tetragonal ZrSe (space group P4/nmm) by GFN1-xTB (tight binding) (remark: doubtful: it relaxed to a cell whose proportions differ from the given one's by over 8%) => volume 22.3 Å^3/atom
tetragonal Cu4Sn (space group I4/m), under biaxial strain of -1.6% in the (001) plane by r²SCAN (remark: without LO-TO splitting) => highest-frequency Γ mode without LO–TO splitting 207 cm^-1
Ca2Pd4SiGeAs2 (space group Amm2) by GGA-PBEsol => ΔEf -0.81 eV/atom
monoclinic SrCaMgSe3 (space group C2/c) by r²SCAN (remark: without LO-TO splitting) => highest-frequency Γ mode without LO–TO splitting 249 cm^-1
triclinic SrCu2SiS3Se (space group P1) by GGA-PBEsol => ΔEf -0.88 eV/atom
trigonal CsRbLiRhBr6 (space group P3m1) by AM05 => calculated band gap Eg 1.41 eV
rhombohedral In3GaTe2Se2 (space group R3m), under +2.25% shear between [1-100] and [11-20] by PBE0+SOC => calculated band gap Eg 0.92 eV
cubic Cs2NaInH6 (space group Fm-3m) by r2SCAN+D3(BJ) => static εr 9.4
trigonal SrAg2Te2 (space group P-3m1) by LDA (remark: doubtful) => static εr 14.4
cubic VAu7 (space group Fm-3m) by r2SCAN+rVV10 => total magnetic moment per atom 0.43 μ_B/atom
rhombohedral Ti2Ge5C7 (space group R3m) by GGA-PBEsol => electron effective mass 0.57 m_0
monoclinic Bi2ScO4F (space group C2/m) by GGA-PBEsol (remark: without LO-TO splitting) => highest-frequency Γ mode without LO–TO splitting 530 cm^-1